DFT results

Ba$_5$Mg$_4$Zn (P4/mmm, no. 123) / r2SCAN / 400–700 nm absorption cross section per volume of a sphere in water in the small-particle limit: 29 μm²/μm³ / 700–1350 nm absorption cross section per volume of a sphere in water in the small-particle limit: 11 μm²/μm³